| Crystal | System | Theory | Remark | Contact hyperfine parameter for O-17 [MHz] | ¹⁷O hyperfine principal value (smallest in magnitude) [MHz] | ¹⁷O hyperfine principal value (intermediate in magnitude) [MHz] | Largest-magnitude principal value of the ¹⁷O hyperfine tensor [MHz] |
|---|---|---|---|---|---|---|---|
| amorphous InGaZnO4 (cooled at 3 K/ps) | O atom (neighbours Ga at 1.84 Å (which has 4 O), Zn at 1.99 Å (4 O), Zn at 2.07 Å (5 O), Zn at 2.31 Å (5 O); 2.62 Å from the defect) at interstitial H (charge 0; as H on metal; nearest metals Zn at 1.7 Å, Ga at 2.1 Å, Ga at 2.6 Å, In at 2.9 Å and In at 3.3 Å) | HSE06 on r2SCAN geometries | a learned potential made the glass; the structure isn't a minimum in HSE06; this form is never the stable one in HSE06 | -23.3 | -7.5 | -7.9 | -54.5 |